TaW2Mo8 in C2/m, (001) surface, 5.9 Å film by HSE06 → computed band gap 0.00 eV
Hf₂MnIr₂PtAl₂ in P-4m2, tetragonal by r2SCAN → computed band gap 0.00 eV